| Compound | Space group | Functional | Valence spin splitting [meV] | Valence spin splitting coefficient α [eV Å] | Conduction spin splitting [meV] | Conduction spin splitting coefficient α [eV Å] |
|---|---|---|---|---|---|---|
| Tl3Pb2PaS6 | C2/m | r²SCAN + spin-orbit coupling | 0.00 | 0.00 | 0.00 | 0.00 |
| Li5H4F | R-3m | r²SCAN + spin-orbit coupling | 0.00 | 0.00 | 0.00 | 0.00 |